V-phase Ti4Ni4Si7: theory against experiment

### Lattice constant a
| source | value | notes |
|---|---|---|
| PBE | 12.57 Å | calculated |
| expt. | 12.575 Å | Co4Zr4Ge7 type |
| expt. | 12.523 Å | Zr4Co4Ge7 type, neutron powder diffraction |

### Lattice constant c
| source | value | notes |
|---|---|---|
| PBE | 4.949 Å | calculated |
| expt. | 4.934 Å | Zr4Co4Ge7 type, neutron powder diffraction |
| expt. | 4.945 Å | Co4Zr4Ge7 type |